Calculated properties

We ran DFT-HSE06 on a niobium dopant on a tellurium site (NbTe) in beta-thallium(I) tellurite and found that its (+1/-1) level relative to the valence band maximum is 2.00 eV and its (+1/-1) level's depth below the conduction band minimum is 1.10 eV.

We ran DFT-r2SCAN on the aluminum-tantalum pair (AlHf–TaHf) in hafnium zirconate (HfZrO4) (Pc, monoclinic) (compositionally ordered alloy) (remark: some electrons of Al_Hf–Ta_Hf(-4) may be the host's own; Al_Hf–Ta_Hf(-4) may not be converged) and found that its (-2/-4) level relative to the valence band maximum is 4.42 eV.